| Compound | Symmetry | System | Method | Remark | Formation energy [eV] |
|---|---|---|---|---|---|
| Mn3RhTe8 | - | neutral rhodium on the manganese site in a sheet, supercell size: 36 atoms, reference: pure elements | hybrid DFT (HSE06) | doubtful: it includes the strain energy of another functional's geometry | -0.41 |
| MgLa2Pd2 | P4/mbm | neutral Pd vacancy, 30-atom cell, from the pure elements | SevenNet-l3i5 (machine-learned potential) | - | 1.65 |
| RhYBC | P4/nmm | neutral native rhodium interstitial, supercell size: 32 atoms, reference: pure elements | hybrid DFT (HSE06) | doubtful: it includes the strain energy of another functional's geometry | 2.64 |
| SnGe12Si | R3m | neutral tin on the germanium site (site 1 of 12), supercell size: 42 atoms, reference: pure elements | hybrid DFT (HSE06) | doubtful: it includes the strain energy of another functional's geometry | 0.69 |